DFT results

formula	space group	functional	result	measured
RbFeO2	P-62c	r2SCAN	density 3.37 g/cm³; cohesive energy 4.53 eV/atom	-
CoTe2	Pa-3	r²SCAN+rVV10	density 8.19 g/cm³; energy above competing phases 13 meV/atom; cohesive energy 3.51 eV/atom; states at Fermi level 0.25 per eV per atom	CoTe2 (marcasite, Pnnm): density 8 g/cm³ (from X-ray cell), cohesive energy 3.1 eV per atom (atomization enthalpy at 298 K, emf cell)
CaMo	P4/nmm	r2SCAN	density 3.86 g/cm³; energy above competing phases 42 meV/atom; cohesive energy 3.82 eV/atom; states at Fermi level 0.52 per eV per atom	-
CsNa2YAl2V8Si14O46	P1	r²SCAN+U+rVV10	density 2.41 g/cm³; energy above competing phases 81 meV/atom	-
Co3Ag3Sb4	Pm	r²SCAN+rVV10	density 8.86 g/cm³; energy above competing phases 110 meV/atom; cohesive energy 3.54 eV/atom	-
TiGeMoS4	P1	r²SCAN+rVV10	density 4.28 g/cm³; energy above competing phases 83 meV/atom; cohesive energy 4.89 eV/atom; states at Fermi level 0.20 per eV per atom	-
CdBeO2	Pna21	r2SCAN	density 6.07 g/cm³; energy above competing phases 90 meV/atom; cohesive energy 4.67 eV/atom	-
CaZrO	P3m1	r2SCAN	density 4.61 g/cm³; energy above competing phases 177 meV/atom; cohesive energy 5.51 eV/atom; states at Fermi level 0.27 per eV per atom	-